Simulation summary

According to r²SCAN, B1 La1 Pt2 (P6222, hexagonal) has an asymmetry parameter of the electric field gradient at La of 0.21, an electric field gradient Vzz at Pt of 27.0 ×10²¹ V/m² and an asymmetry parameter of the electric field gradient at Pt of 0.57.
According to r²SCAN, Ca1 La2 Pt1 Sr1 (P4/mmm, tetragonal) has an asymmetry parameter of the electric field gradient at La of 0.27.
At the r²SCAN level, Y3RhIr2Al2Sn (Amm2) shows an asymmetry parameter of the electric field gradient at Rh of 0.60, an electric field gradient Vzz at Ir of 31.3 ×10²¹ V/m², an asymmetry parameter of the electric field gradient at Ir of 0.21, a magnitude of e²qQ/h at the Ir site of 618 MHz and a highest NQR transition frequency for Ir of 311 MHz.
At the r²SCAN level, Cu1 La2 Pt4 Sb3 (P-4m2, tetragonal) shows an asymmetry parameter of the electric field gradient at La of 0.21.
At the r²SCAN level, Pt6 Rh1 W2 (C2/m, monoclinic) shows an asymmetry parameter of the electric field gradient at W of 0.98.
According to r²SCAN, FeRhPt2 (Cmmm) has an asymmetry parameter of the electric field gradient at Fe of 0.05, an asymmetry parameter of the electric field gradient at Rh of 0.82, an electric field gradient Vzz at Pt of 3.33 ×10²¹ V/m² and an asymmetry parameter of the electric field gradient at Pt of 0.82.
According to r²SCAN, F8 Ge1 Hg1 Li2 (C2/m, monoclinic) has an asymmetry parameter of the electric field gradient at Li of 0.40, an electric field gradient Vzz at Hg of -38.4 ×10²¹ V/m² and an asymmetry parameter of the electric field gradient at Hg of 0.75.
According to r²SCAN, Ca1 Ge1 Pt2 (Cmcm, orthorhombic) has an asymmetry parameter of the electric field gradient at Ge of 0.38.
At the r²SCAN level, Pt2 Rh1 Zn1 (Cmmm, orthorhombic) shows an asymmetry parameter of the electric field gradient at Rh of 0.06, an electric field gradient Vzz at Pt of 7.15 ×10²¹ V/m² and an asymmetry parameter of the electric field gradient at Pt of 0.26.
According to r²SCAN, Ge1 Nb1 Pt1 (Pnma, orthorhombic) has an asymmetry parameter of the electric field gradient at Ge of 0.29.
According to r²SCAN, HfPd3Au2 (Cmmm) has an asymmetry parameter of the electric field gradient at Hf of 0.03, an electric field gradient Vzz at Au of -10.9 ×10²¹ V/m² and an asymmetry parameter of the electric field gradient at Au of 0.04.
At the r²SCAN level, Au1 Nb1 (Cmme, orthorhombic) shows an asymmetry parameter of the electric field gradient at Nb of 0.13, an electric field gradient Vzz at Au of 4.59 ×10²¹ V/m² and an asymmetry parameter of the electric field gradient at Au of 0.24.
According to r²SCAN, Au6 Sc5 Zr1 (Immm, orthorhombic) has an asymmetry parameter of the electric field gradient at Zr of 0.25.
According to r²SCAN+rVV10, Hg1 I6 Pb1 Tl2 (P1, triclinic) has an asymmetry parameter of the electric field gradient at Pb of 0.12, an electric field gradient Vzz at Hg of 15.2 ×10²¹ V/m², an asymmetry parameter of the electric field gradient at Hg of 0.77, a magnitude of e²qQ/h at the Hg site of 142 MHz and a highest NQR transition frequency for Hg of 77.8 MHz.
According to r²SCAN, Ca1 Ge1 Pt1 Si1 (Cmcm, orthorhombic) has an asymmetry parameter of the electric field gradient at Ge of 0.30.
According to r²SCAN, Ba3 Sr1 Zn2 (P4/mmm, tetragonal) has an asymmetry parameter of the electric field gradient at Sr of 0.00 and an asymmetry parameter of the electric field gradient at Zn of 0.00.